Calculated properties

formula; system; functional; remark; ¹⁷O quadrupole coupling constant (C_Q) [MHz]
amorphous InGaZnO4; "O atom (bonded to 3 In, 1 Ga and 1 Zn; 2.48 Å from the defect) at an O vacancy holding one H (charge +1; as H on metal; the missing O was bonded to 1 In, 1 Ga and 2 Zn; nearest metals Ga at 2.0 Å, Zn at 2.2 Å, Zn at 2.4 Å, In at 3.0 Å and Ga at 3.1 Å)"; HSE06 on r²SCAN geometries; "such values missed their lab check; a learned potential made the glass"; 2.36